Computed values

Calculations on GeSc2Te4 (space group #67) with DFT (PBE) yield a ΔE vs. I-4m2 order of 7.853 meV/atom. Calculations on the indium aluminum antimonide In2AlSb3 (space group #20) with PET-OMat-S (machine-learned potential) yield a ΔE vs. I-4m2 order of -4.413 meV/atom. Calculations on Hg3SeTe2 (space group #20) with DFT (PBEsol) yield a ΔE vs. I-4m2 order of -2.742 meV/atom.